Within DFT (PBEsol), M'-type O4TaY is found to have an electron effective mass m* of 1.63 m₀.